Calculated properties

Crystal  Space group  Theory  Result
orthorhombic LuAl  Pnma, #62  r2SCAN+rVV10  magnetic moment per atom 0.00 μ_B/atom
tetragonal AgZn2InTe4  I-42m, #121  r²SCAN  optical dielectric constant calculated with r2SCAN 8.71
orthorhombic RbFeSe2  Immm, #71  HSE06  calculated minimum direct energy gap 2.17 eV
monoclinic CsSbO2  C2/c, #15  HSE06  clamped-ion dielectric permittivity ε(∞) 3.19; frequency of the lowest Γ-point optical mode 41 cm^-1; maximum zone-center phonon frequency with LO-TO splitting 671 cm^-1